First-principles data

fcc Yb(001) surface, film 16.1 angstroms in thickness
functional: LAK
work function Φ: 2.64 eV
observed: Yb (Fm-3m): work function 2.59 eV (photoelectric)

cubic CoTi (#221)
functional: DFT (LDA)
remark: doubtful
density of states within about 0.2 eV of the Fermi energy: 1.299 states/eV per atom
average Fermi velocity: 3.389 10⁵ m/s

trigonal In<sub>6</sub>SbAs<sub>2</sub>P<sub>3</sub>(10-10) surface (#157), film 19.5 angstroms in thickness
functional: revPBE+D3(BJ)
EA: 4.01 eV

monoclinic Ru<sub>3</sub>CoNi<sub>4</sub> (#10), substitutional platinum impurity at the nickel site (next to 4 Ni and 8 Ru), 1-in-16 replacement
functional: SevenNet-l3i5 (machine-learned potential)
ΔE<sub>sub</sub>: 0.28 eV

trigonal ordered Sc<sub>0.5</sub>In<sub>0.5</sub>N(11-20) surface (#156), film 5.3 angstroms in thickness
functional: DFT (PBEsol)
mean nearest-neighbour distance: 2.047 Å
film thickness (nucleus to nucleus): 3.584 Å
min. internuclear distance: 2.001 Å

cubic MgLaHg<sub>2</sub>(110) surface (#225), film 10.5 angstroms in thickness
functional: DFT (PBE)
γ<sub>surf</sub>: 0.70 J/m²

HfTiZr2Nb2N6 (Amm2)
functional: DFT (LDA)
remark: doubtful: it includes the strain energy of another functional's geometry
excess enthalpy over a mechanical mixture of I4mm HfZrNbN<sub>3</sub> and I4mm TiZrNbN<sub>3</sub>: 2.723 meV/atom

orthorhombic Co<sub>2</sub>Si (#62)
functional: DFT (PBE)
density of states within about 0.4 eV of the Fermi energy: 0.970 states/eV per atom
spin polarisation of the electronic states near the Fermi level: -8.20 %
maximum local spin moment: 0.432 μ_B